## loss of one H atom from adsorbed CH2CCH(CH2)O to the Ir(100) surface, leaving CH2CH(O)CCH* and H*
optB88-vdW//rev-vdW-DF2 results
remark: the same calculation in rev-vdW-DF2 missed its lab check
activation barrier from the adsorbed reactant: 0.45 eV

## the reaction CH2CHCC* → CHCHCC* + H* on Si/Ti-terminated Ti5Si3(0001)
r²SCAN+rVV10//rev-vdW-DF2 results
remark: the same calculation in rev-vdW-DF2 missed its lab check; run without spin, with rev-vdW-DF2's change with spin added; the program warned about an electronic state
activation barrier from the adsorbed reactant: 1.11 eV

## surface reaction RuCl2(CO)3(ads) → RuCl2(CO)2(ads) + CO(ads) on NH-covered Ru(0001) (7.9 NH per nm²), 1.02 nm² surface supercell
optB88-vdW//rev-vdW-DF2 results
remark: the same calculation in rev-vdW-DF2 missed its lab check on clean surfaces' barriers; the layer rearranges into a higher form than its reference, and a lower one may exist; the barrier may be too high, as the path starts above the reactants' lowest state
activation barrier from the adsorbed reactant: 0.41 eV

## reaction Mo(N(CH3)2)4* → Mo(CH3NCH2)(N(CH3)2)3* + H* on Si-terminated tetragonal MoSi2(112) precovered with 3.6 N(CH3)2 per nm², 1.65 nm² surface supercell
r²SCAN+rVV10//rev-vdW-DF2 results
remark: the same calculation in rev-vdW-DF2 missed its lab check on clean surfaces' barriers
activation barrier from the adsorbed reactant: 1.03 eV
energy of the transition state relative to the gas-phase reactant: 0.21 eV

## reaction MoO2(acac)2* → MoO(acac)2* + O* on Mo(111), acac: acetylacetonate
RPBE//rev-vdW-DF2 results
remark: only an estimate, as no saddle converged
activation barrier from the adsorbed reactant: 0.51 eV
energy of the transition state relative to the gas-phase reactant: -2.93 eV

## reaction TiF2* → TiF* + F* on Al-terminated γ-TiAl(110) precovered with 17.5 Al per nm², 1.37 nm² surface supercell
optB88-vdW//rev-vdW-DF2 results
remark: the same calculation in rev-vdW-DF2 missed its lab check on clean surfaces' barriers
activation barrier from the adsorbed reactant: 0.55 eV
reverse activation barrier from the separately adsorbed products: 0.47 eV
energy of the transition state less that on the clean surface, both relative to the gas: -0.07 eV

## reaction Ta(NH3)Cp(CO)3* → TaCp(CO)3* + NH3* on N-terminated ε-TaN(10-11)
rev-vdW-DF2 results
remark: this method missed its lab check
activation barrier from the adsorbed reactant: 0.39 eV

## the reaction SiH2I2* → SiHI2* + H* on Si-terminated PtSi(011) (axes b < a < c) precovered with 6.3 Cl per nm², 1.58 nm² cell
RPBE//rev-vdW-DF2 results
remark: the surface itself rearranges; the reactant is unbound in this method, so this means little
activation barrier from the adsorbed reactant: 2.62 eV